Formula	Space group	Case	Method	Remark	Formation energy E_f [eV]
MgIr2In	P4/mmm	neutral H interstitial, 32-atom cell, from the pure elements	BEEF-vdW	doubtful: it includes the strain energy of another functional's geometry	0.25
Ti3GeN	Cmcm	neutral Va_Ti (14-fold site), 30-atom supercell, elemental reference states	HSE06	doubtful: it includes the strain energy of another functional's geometry	3.32
NbW6Mo5	Immm	neutral H interstitial, 24-atom cell, from the pure elements	PET-OMat-S (machine-learned potential)	-	0.48
Ti2Pt2Se5Te3	P3m1	neutral Va_Se (site 4 of 5), 36-atom supercell, elemental reference states	r²SCAN+D3(BJ)	doubtful: it includes the strain energy of another functional's geometry	1.85
Sr2Pt3NiAl4	P-4m2	neutral Va_Al (site 1 of 3), 30-atom supercell, elemental reference states	HSE06	doubtful: it includes the strain energy of another functional's geometry	2.10
In3Ga5Te4Se4	Pm	neutral Se-on-Te antisite (site 4 of 4), 32-atom cell, from the pure elements	rVV10	-	-0.38
RuAg2Zn5	Fmmm	neutral Va_Ag, 32-atom supercell, elemental reference states	PET-MAD-S 1.6 (machine-learned potential)	-	0.53
InGa3N2As2	P3m1	neutral Va_In, 32-atom supercell, elemental reference states	r2SCAN	doubtful	-0.92